Computed values

| Formula | Case | Functional | Remark | ΔE_seg for the lowest-energy segregation site, bulk W interstitial reference (negative = attractive) [eV] |
|---|---|---|---|---|
| carbon at the Σ9 (114)[1-10] symmetric tilt grain boundary in bcc tungsten | Γ = 1/0.85 atoms/nm² | DFT (r2SCAN) | this method missed its lab check | -3.21 |